DFT results

Formula  System  Method  Remark  Isotropic ⁶⁷Zn hyperfine coupling [MHz]  Principal ⁶⁷Zn hyperfine value (smallest in size) [MHz]  Principal ⁶⁷Zn hyperfine value (middle in size) [MHz]  Principal ⁶⁷Zn hyperfine value (largest in size) [MHz]
amorphous oxide of Ga and Zn in the atomic ratio 1:5  Zn atom (neighbours O at 1.90, 1.90, 2.09 and 2.13 Å; nearest metal Ga at 2.74 Å; 2.23 Å from the defect) at an O vacancy (charge +1; the missing O was bonded to 1 Ga and 3 Zn; nearest metals Ga at 1.5 Å, Zn at 1.9 Å, Zn at 2.2 Å, Zn at 2.3 Å and Zn at 3.4 Å)  HSE06 on r2SCAN geometries  not checked against measurements; a learned potential made the glass; the isotropic part lacks core polarization; this form is never the stable one in HSE06  -9.0  -6.8  -9.1  -11.0
glassy InGaZnO₄  Zn atom (neighbours O at 1.94, 1.98 and 2.06 Å; H at 1.72 and 1.74 Å; nearest metal Zn at 2.71 Å; 1.72 Å from the defect) at an O vacancy holding two H (charge +1; as two H on metals; the missing O was bonded to 1 Ga and 3 Zn; nearest metals Zn at 1.8 Å, Zn at 1.9 Å, Zn at 2.6 Å, Ga at 3.1 Å and In at 3.4 Å)  HSE06 on r2SCAN geometries  a learned potential made the glass; the structure isn't a minimum in HSE06; the isotropic part lacks core polarization; this form is never the stable one in HSE06  -53.8  -35.1  -60.2  -66.2
a-InGaZnO (In:Ga:Zn = 1:3:6)  Zn atom (neighbours O at 1.88, 1.93 and 2.04 Å; H at 1.74 Å; nearest metal Zn at 2.96 Å; 1.74 Å from the defect) at interstitial H (charge 0; as H on metal; nearest metals Zn at 1.7 Å, Zn at 1.7 Å, Ga at 2.8 Å, Zn at 2.8 Å and Zn at 3.1 Å)  r2SCAN meta-GGA  a learned potential made the glass; the structure isn't a minimum in HSE06; the isotropic part lacks core polarization; this form is never the stable one in HSE06  -60.3  -49.6  -53.6  -77.8
amorphous oxide of Ga and Zn in the atomic ratio 1:1  Zn atom (neighbours O at 1.93, 2.00 and 2.02 Å; H at 1.96 Å; nearest metal Ga at 2.92 Å; 1.96 Å from the defect) at an O vacancy holding one H (charge 0; as H on metal; the missing O was bonded to 2 Ga and 1 Zn; nearest metals Ga at 1.8 Å, Zn at 2.0 Å, Ga at 2.9 Å, Zn at 3.0 Å and Zn at 3.1 Å)  HSE06 on r2SCAN geometries  not checked against measurements; a learned potential made the glass; the isotropic part lacks core polarization; this form is never the stable one in HSE06  85.7  77.9  83.6  95.6
amorphous oxide of Ga and Zn in the atomic ratio 1:2  Zn atom (neighbours O at 1.87, 1.93 and 1.94 Å; nearest metal Ga at 2.79 Å; 1.6 Å from the defect) at an O vacancy (charge +1; the missing O was bonded to 1 Ga and 2 Zn; nearest metals Zn at 1.6 Å, Ga at 1.8 Å, Zn at 2.4 Å, Ga at 3.2 Å and Zn at 3.4 Å)  LAK on r2SCAN geometries  not checked against measurements; a learned potential made the glass; the isotropic part lacks core polarization; this form is never the stable one in HSE06  92.0  79.0  83.0  113